First-principles data

A Nb-on-W substitution (Nb$_{W}$) (next to 12 V and 2 W) in V$_{13}$W$_{3}$ in Amm2 (1 out of 6) was studied in PET-OMat-S (machine-learned potential), where its energy of substitution equals 0.47 eV. Within r²SCAN, a Cd-on-Al substitution (CdAl) (12-fold site) in Al$_{16}$Ni$_{7}$Ti$_{6}$ in Fm$\bar{3}$m (1 out of 16) is found to have an energy of substitution of 1.84 eV. Within HSE, Hf substituting for Zr in ZrPdSi in Pnma (1 in 8) is found to have an energy of substitution of 0.21 eV. Within GGA-PBEsol, a Sc-on-Ca substitution (ScCa) in Ca$_{2}$In$_{8}$Sn in Cmmm (1 out of 6) is found to have an energy of substitution of 0.15 eV. A Te-on-As substitution (TeAs) in a sheet of AsP$_{3}$ (1 out of 12) was studied in r²SCAN+rVV10, where its energy of substitution equals 1.28 eV. A Ge-on-B substitution (GeB) in Al$_{2}$BInP$_{4}$ in Amm2 (1 out of 4) was studied in WC (remark: doubtful: it includes the strain energy of another functional's geometry), where its energy of substitution equals -0.93 eV. A Ni-on-Pb substitution (NiPb) in rock-salt lead monotelluride (1 out of 16) was studied in r²SCAN+rVV10, where its energy of substitution equals 2.01 eV. Within r²SCAN, a Mn-on-Fe substitution (MnFe) (site 4 of 4) in Fe$_{8}$Mo$_{3}$Nb in P3m1 (1 out of 24) (remark: doubtful) is found to have an energy of substitution of 0.27 eV. Within GGA-PBEsol, a Fe-on-Co substitution (FeCo) in CoSi$_{2}$TaZr in I$\bar{4}$m2 (1 out of 5) is found to have an energy of substitution of -0.01 eV. Within SevenNet-0 (machine-learned potential), Mo substituting for Ti (site 1 of 3) in HfTi3C2N2 in P4mm (1 in 12) is found to have an energy of substitution of 2.81 eV. Within optB88-vdW, Ga substituting for Sn in PbSnTe2 in Amm2 (1 in 6) is found to have an energy of substitution of 0.45 eV. Within r²SCAN+D3(BJ)-ATM, Sn substituting for Sb (site 3 of 3) in In2Al4As3Sb3 in P3m1 (1 in 12) is found to have an energy of substitution of 0.70 eV. Within r²SCAN+rVV10, a Cd-on-Cu substitution (CdCu) in CuSbSn in F$\bar{4}$3m (1 out of 8) (remark: doubtful) is found to have an energy of substitution of 0.54 eV. Within GGA-PBEsol, a C-on-P substitution (CP) (site 4 of 5) in AsGaIn$_{5}$P$_{5}$ in P3m1 (1 out of 20) is found to have an energy of substitution of 3.03 eV. Within r²SCAN+D3(BJ), a P-on-Se substitution (PSe) (site 2 of 4) in Mo$_{3}$NbSe$_{8}$ in P$\bar{6}$m2 (1 out of 24) is found to have an energy of substitution of 1.39 eV. Within r²SCAN, Zr substituting for Nb in Nb3Mo5 in Im-3m (1 in 12) is found to have an energy of substitution of 0.42 eV. A Zn-on-Al substitution (ZnAl) in Al$_{3}$Pt$_{2}$Y in P$\bar{3}$m1 (1 out of 27) was studied in optB88-vdW (remark: doubtful: it includes the strain energy of another functional's geometry), where its energy of substitution equals 0.57 eV. Within MS-PBEl, Ag substituting for Pd in Pd2Sn4Sb in R-3m (1 in 8) (remark: doubtful: it includes the strain energy of another functional's geometry) is found to have an energy of substitution of 1.32 eV. Within PET-OMat-S (machine-learned potential), a Ga-on-Ge substitution (GaGe) in cadmium metagermanate perovskite in Pnma (1 out of 8) is found to have an energy of substitution of 0.17 eV. A Pt-on-Fe substitution (PtFe) in Cr$_{6}$FeMn in P4/mmm (1 out of 4) was studied in r²SCAN (remark: doubtful: the cells may be in different spin or electronic states, so their differences needn't come from the stated change), where its energy of substitution equals -2.10 eV. A Mn-on-Fe substitution (MnFe) in FeNb$_{2}$ in I4/mcm (1 out of 8) was studied in HSE (remark: doubtful: the cell isn't fully relaxed), where its energy of substitution equals 0.82 eV. A La-on-Ba substitution (LaBa) in Ba$_{2}$In$_{3}$MgPd$_{4}$ in C222 (1 out of 6) was studied in BEEF-vdW (remark: doubtful: it includes the strain energy of another functional's geometry), where its energy of substitution equals -0.05 eV. A Ga-on-Se substitution (GaSe) in FO$_{3}$SeY in P2$_{1}$/c (1 out of 4) was studied in GGA-PBEsol, where its energy of substitution equals 0.79 eV. Zn substituting for Si in FeSi-type RuSi in P213 (1 in 16) was studied in LAK (remark: doubtful: it includes the strain energy of another functional's geometry), where its energy of substitution equals 1.40 eV. A Ge-on-Pb substitution (GePb) in CPbY$_{3}$ in Pm$\bar{3}$m (1 out of 8) was studied in GGA-PBEsol, where its energy of substitution equals 0.16 eV. Within r²SCAN, an O-on-F substitution (OF) in CsFH in C2/m (1 out of 8) is found to have an energy of substitution of 2.90 eV. An In-on-Pb substitution (InPb) (site 1 of 2) in Pb$_{3}$S$_{2}$Te in C2/c (1 out of 18) was studied in LDA (remark: doubtful: it includes the strain energy of another functional's geometry), where its energy of substitution equals 0.61 eV. Within GGA-PBEsol, a Pb-on-In substitution (PbIn) (site 1 of 2) in Ca$_{2}$In$_{3}$ in Fdd2 (1 out of 18) is found to have an energy of substitution of -0.02 eV. A Mn-on-Fe substitution (Mn$_{Fe}$) in FeNb$_{2}$V$_{3}$ in R$\bar{3}$m (1 out of 4) was studied in HSE (remark: doubtful: it includes the strain energy of another functional's geometry), where its energy of substitution equals 0.09 eV. Within PET-OMAD-S (machine-learned potential), a Cs-on-Ba substitution (CsBa) (9-fold site) in Ba$_{3}$O$_{9}$Pt$_{2}$Sr in P$\bar{3}$m1 (1 out of 6) is found to have an energy of substitution of 3.84 eV. A Sc-on-Zn substitution (ScZn) in indium gallium zinc oxide in R3m (1 out of 4) was studied in HSE (remark: doubtful: it includes the strain energy of another functional's geometry), where its energy of substitution equals -3.58 eV. Within HSE, a Si-on-N substitution (SiN) (next to 4 Al) in Al$_{3}$Ga$_{2}$N$_{4}$P in I$\bar{4}$m2 (1 out of 20) is found to have an energy of substitution of 6.79 eV.